Task: estimate the mBEEF result for YBa2Ag3O6 in #123 (remark: doubtful: it includes the strain energy of another functional's geometry).
Answer: formation energy -1.83 eV atom⁻¹

Task: estimate the PET-MAD-S 1.6 (machine-learned potential) result for Cs2PbF2Br2Cl2 in #69.
Answer: formation energy -1.87 eV atom⁻¹

Task: estimate the DFT-PBEsol result for KRbLa2O4 in #187.
Answer: formation energy -2.70 eV atom⁻¹

Q: What does DFT-PBEsol give for CrRu2ZnHg in #59?
A: The formation energy is 0.14 eV atom⁻¹.

Q: What does SevenNet-l3i5 (machine-learned potential) give for CaGeH6 in #148?
A: The formation energy is 0.02 eV atom⁻¹.

Q: What does MACE-MPA-0 (machine-learned potential) give for Hf3NbSe7Te in P3m1 (remark: doubtful: it includes the strain energy of another functional's geometry)?
A: The formation energy is -1.16 eV atom⁻¹.

Q: What does DFT-r2SCAN give for RbIrAsO6 in #149?
A: The formation energy is -1.20 eV atom⁻¹.

Task: estimate the r²SCAN+rVV10 result for FeTe3 in #11 (remark: doubtful: it includes the strain energy of another functional's geometry).
Answer: formation energy 0.17 eV atom⁻¹

Q: What does r²SCAN+SOC give for Sn2HgSeTe2 in #44?
A: The formation energy is -0.22 eV atom⁻¹.

Task: estimate the PET-OMAD-S (machine-learned potential) result for Ta2Si6C7Ge in #160.
Answer: formation energy 0.03 eV atom⁻¹

Q: What does DFT-r2SCAN give for CuAl3As2Te2 in #115?
A: The formation energy is -0.51 eV atom⁻¹.

Q: What does OFR2 give for Li3MgO in Pm-3m?
A: The formation energy is -0.76 eV atom⁻¹.

Experiment gives TiNiO3 (trigonal) a formation enthalpy of -2.4918 eV/atom (298 K).
Q: What does DFT-HSE06 give for TiNiO3 in #161 (remark: not the ground state; doubtful: it includes the strain energy of another functional's geometry)?
A: The formation energy is -2.56 eV atom⁻¹.

Q: What does BEEF-vdW give for Co3Ni2AgIn2 in R3m (remark: doubtful: it includes the strain energy of another functional's geometry)?
A: The formation energy is 0.25 eV atom⁻¹.

Q: What does DFT (LDA) give for C3H5NSe2 in #2 (remark: doubtful: it includes the strain energy of another functional's geometry)?
A: The formation energy is -0.06 eV atom⁻¹.

Q: What does r²SCAN-L give for Zr3Ti3Sn2Ge in #189 (remark: doubtful: it includes the strain energy of another functional's geometry)?
A: The formation energy is -0.58 eV atom⁻¹.